Computed values

Within r2SCAN+rVV10//rev-vdW-DF2, the reaction CH2C(C)CH2* → CH2C(C)CH* + H* on Al-terminated D023-ZrAl3(110) (remark: the same calculation in rev-vdW-DF2 missed its lab check) is found to have an activation barrier from the adsorbed reactant of 1.41 eV.
Within TASK on r2SCAN geometries, InGaZnO₄:Ta (R3m) at a doping concentration of 4.9×10²⁰ cm⁻³ (4% of Ga replaced) (crystal with Ga and Zn in separate layers, periodic array of neutral dopants, at the undoped r2SCAN lattice, no spin-orbit coupling) (remark: not checked against measurements) is found to have a shift of the valence band edge on doping (aligned at the host's cores) of -0.016 eV, a spectral weight kept by the valence band edge of 91 %, a share of the valence band edge on Ta of 0.0 %, a shift of the conduction band edge on doping (aligned at the host's cores) of -0.051 eV, a spectral weight kept by the conduction band edge of 99 % and a share of the conduction band edge on Ta of 0.5 %.
A tellurium–cadmium divacancy in zinc blende cadmium telluride (F-43m) (charge 0, atom: Te with 3 Cd at 2.77 to 2.79 Å, 2.5 Å from the defect) was studied in PBEsol ΔSCF on r2SCAN geometries (remark: such values missed their lab check, which had only other elements), where its core-level Te 3d binding-energy shift (relative to the perfect crystal) equals -0.46 eV.
gaseous Cr(CO)4(PH3) (name: tetracarbonyl(phosphine)chromium) was studied in G0W0@ωB97X-D3(BJ)//ωB97X-D3(BJ) (remark: not checked against measurements), where its binding energy of occupied level 1 (counted from the highest, with levels of like energy grouped) equals 7.4 eV, its binding energy of occupied level 2 (counted from the highest, with levels of like energy grouped) equals 7.6 eV, its binding energy of occupied level 3 (counted from the highest, with levels of like energy grouped) equals 11.7 eV, its binding energy of occupied level 4 (counted from the highest, with levels of like energy grouped) equals 13.6 eV, its binding energy of occupied level 5 (counted from the highest, with levels of like energy grouped) equals 13.7 eV and its binding energy of occupied level 6 (counted from the highest, with levels of like energy grouped) equals 14.0 eV.
Within DFT-PBEsol, the band of the bend of CH bonded to two C and Hf (the 5th highest in wavenumber of 6 such; 2 modes per cell) at the reacting site after the step O-H* + (O)2Hf(C5H5)(NMe2)* → (O)3Hf(C5H5)* + HNMe2 (earlier: HfCp(NMe2)3 binds at O-H and loses NMe2 as HNMe2, then the grafted group loses NMe2 as HNMe2 to another O-H) on amorphous SiO₂ surface model (OH coverage = 4.1 nm⁻²) (1.5 nm² cell) (remark: not checked against measurements; one small patch, and a learned potential made the glass; the product may have lower forms; rough, from few k-points) is found to have an infrared intensity (per cell, summed over both in-plane directions) of 60 km/mol.
Within r2SCAN + defect scattering theory, the rearranged configuration of C initially on the Ir site in IrAl₃ (P6₃/mmc) (remark: not checked against measurements; the lattice has imaginary phonons in one or more functionals; may not be converged with the cell's size; a host atom left its site as it relaxed; may depend on the cell's size) is found to have a residual resistivity in the dilute limit (averaged over directions) of 104 μΩ cm per at.%, a residual resistivity in the dilute limit (along a) of 95.0 μΩ cm per at.% and a residual resistivity in the dilute limit (along c) of 122 μΩ cm per at.%.
An O atom (bonded to 2 Ga and 1 Zn; 2.87 Å from the defect) at an O vacancy (charge +2; the missing O was bonded to 2 Ga and 1 Zn; nearest metals Ga at 3.0 Å, Zn at 3.0 Å, Ga at 3.0 Å, Ga at 3.0 Å and Ga at 3.7 Å) in amorphous oxide of Ga and Zn in the atomic ratio 1:1 was studied in HSE06 on r2SCAN geometries (remark: such values missed their lab check; a learned potential made the glass; includes a lasting rearrangement of the glass), where its quadrupole coupling C_Q of ¹⁷O equals 4.08 MHz.
Within B3LYP-D4/C-PCM, the acid-hydrolysis transition state for the Zn-Se bond of Zn(OH)(H₂O)₂-SeH (ZnSe cluster) with H₃O⁺ in water (3 further explicit waters, etchant at 1 mol/L, hydrolysis; at this point: Zn-Se breaks) is found to have a Zn-Se distance (bond to the leaving group) of 3.480 Å and a magnitude of the imaginary frequency of 55 cm-1.
Platinum on the rhodium site in rhodium aluminide (RhAl) (Pm-3m) was studied in optB86b-vdW on r2SCAN geometries (remark: not checked against measurements), where its solution energy (against bulk Pt and bulk Rh) equals 0.51 eV.
Si₂H₆ on Ni/Si-terminated NiSi(111) in the presence of preadsorbed CO (8.6 × 10¹⁴ cm⁻²) (1.16 nm² cell) was studied in rev-vdW-DF2 (remark: the surface itself rearranges), where its longest Si-H bond length within the adsorbate equals 1.51 Å and its Si-Si bond length within the adsorbate equals 2.35 Å.
Within PBEsol (partly with r2SCAN force constants) + T-matrix, a vacancy on the O sublattice of indium gallium zinc oxide (ZnInGaO₄) (R3m) (ordered model, (1 Ga + 3 Zn)-coordinated O site, charge +2) (remark: not checked against measurements; the defect's scattering is probably a little low; a charged defect's resonance can depend on the cell's size; the real, disordered material conducts heat much less well; a lower structure may have been missed; this charge state may not be the stable one) is found to have a lowest resonant phonon-scattering frequency (sharp or broad, from the scattering phase shifts) of 2.3 THz.
Within r2SCAN with semicore states, a Zn atom (bonded to 4 O at 1.92 to 2.09 Å) in amorphous In-Ga-Zn oxide (In:Ga:Zn = 5:1:6) (defect-free, quenched sample 7) (remark: such values missed their lab check; a learned potential made the glass; the sign means little, as η is near 1) is found to have a quadrupole coupling C_Q of ⁶⁷Zn of -22.2 MHz.
Within r2SCAN + transition-state theory, hydrogen interstitial defect in a-In-Ge-O, In/Ge = 5/1 (155-atom sample no. 4) (remark: a learned potential made the glass; not checked against measurements) is found to have a ratio of the proton's diffusivity to the deuteron's (at 100 °C) of 1.5, a ratio of the proton's diffusivity to the deuteron's (at 200 °C) of 1.4, a ratio of the proton's diffusivity to the deuteron's (at 300 °C) of 1.4 and a ratio of the proton's diffusivity to the deuteron's (at 400 °C) of 1.4.
A substitutional silver impurity in carbon (C) (Fd-3m) (net spin 1 μB at charge +2 and 2 μB at charge +1) was studied in DD-r2SCAN (remark: the spin is unsure; the carrier changes its orbital on the way; such barriers missed their lab check, and real ones can be far lower), where its Marcus capture barrier (hole capture at charge +1) equals 0.11 eV.
Within DFT-HSE06, bismuth on the antimony site in ordered AlSb₀.₇₅As₀.₂₅ (P-43m) (an ordered alloy) is found to have an only stable charge of 0.00 e.
titanium diffusion in the Cu lattice was studied in rev-vdW-DF2 (remark: the same calculation in r2SCAN missed its lab check), where its activation energy including any defect formation equals 1.77 eV.
Within transition-state theory with Eckart tunneling on PBE0-D3(BJ)//ωB97X-D3(BJ), the homogeneous gas-phase silylation step BBr₃ + SiH₂Cl₂ → BBr₂SiHCl₂ + HBr (remark: not checked against measurements) is found to have a log10 of the rate constant in cm³ molecule⁻¹ s⁻¹ (100 °C, high-pressure limit) of -32.3, a log10 of the rate constant in cm³ molecule⁻¹ s⁻¹ (200 °C, high-pressure limit) of -28.6, a log10 of the rate constant in cm³ molecule⁻¹ s⁻¹ (300 °C, high-pressure limit) of -26.2 and a log10 of the rate constant in cm³ molecule⁻¹ s⁻¹ (400 °C, high-pressure limit) of -24.4.
Within optB86b-vdW on r2SCAN geometries, Si solute in dimolybdenum carbide (Mo₂C) (Pbcn) (rich limits set by the pure elements or spontaneous vacancies, ignoring other compounds) (remark: the same calculation in r2SCAN missed its lab check) is found to have an equilibrium activation energy of diffusion by Mo vacancies, from its most stable site (Mo-rich) of 5.01 eV and an equilibrium activation energy of diffusion by Mo vacancies, from its most stable site (C-rich) of 4.73 eV.
the protolytic ligand substitution of Ga(C₂H₅)₃(g) with CH₃C(O)OH(g) that produces Ga(CH₃C(O)O)(C₂H₅)₂(g) and releases C₂H₆(g) was studied in r2SCAN-D4//ωB97X-D3(BJ) (remark: the same calculation in ωB97M-V missed its lab check on activation energies), where its activation enthalpy at 298 K (from separated reactants, singlet path) equals -58.1 kJ/mol.
O on N's site next to Zr on Al's site in wurtzite AlN (P63mc) (charge 0, spin 1, about Cs symmetry, nucleus: N with 4 Al at 1.91 to 1.93 Å and 1 Zr at 2.69 Å, 2.69 Å from the atom with the most spin) was studied in DFT-HSE06 (remark: the ground state is unsure), where its net p spin on the atom (in its PAW sphere) equals 0.024 electrons.
Within DFT (LDA), the anatase polymorph of TiO₂ doped substitutionally with 1 In (for Ti) and interstitially with 1 Li per 16 formula units (lowest arrangement found, stress-free) (remark: the same calculation in r2SCAN+rVV10 missed its lab check; the rutile cell can't hold a distortion that may lower it; these methods wrongly put other TiO2 phases below rutile) is found to have an energy relative to the rutile phase of -31.2 meV per formula unit.
gaseous MoO2(NEt2) (name: (diethylamido)dioxomolybdenum) was studied in G0W0@ωB97X-D3(BJ)//ωB97X-D3(BJ) (remark: not checked against measurements), where its binding energy of occupied level 19 (counted from the highest, with levels of like energy grouped) equals 21.3 eV, its binding energy of occupied level 20 (counted from the highest, with levels of like energy grouped) equals 23.5 eV, its binding energy of occupied level 21 (counted from the highest, with levels of like energy grouped) equals 25.1 eV, its binding energy of occupied level 22 (counted from the highest, with levels of like energy grouped) equals 26.9 eV, its binding energy of occupied level 23 (counted from the highest, with levels of like energy grouped) equals 27.5 eV and its binding energy of occupied level 24 (counted from the highest, with levels of like energy grouped) equals 28.3 eV.
an As vacancy near the interface of pseudomorphic In0.5Al0.5As on In0.5Ga0.5As(001) (2.2 Å into the In0.5Al0.5As from interface 1, at a site bonded to 2 Al + 2 In) was studied in DFT-HSE06 (remark: one site in one model; one charge is only metastable; this method missed its lab check), where its vertical level above valence band of In0.5Ga0.5As (charge +3 to +2) equals 0.48 eV, its relaxation energy after the vertical transition (charge +3 to +2) equals 0.52 eV and its mass-weighted displacement ΔQ between the charge states (+3/+2) equals 9.7 amu^½ Å.
Within HISS + one-dimensional multiphonon theory with HSE06 coupling, palladium on the titanium site in tetragonal strontium titanate (I4/mcm) (net spin 0 μB at charge 0 and 1 μB at charge -1) (remark: depends on the cell's size; may include a distortion of the host itself; from an extrapolated curve; such values missed their lab check badly, and real capture can be far faster) is found to have a direct multiphonon capture cross-section at 300 K (electron capture at charge 0) of 4.1e-16 cm².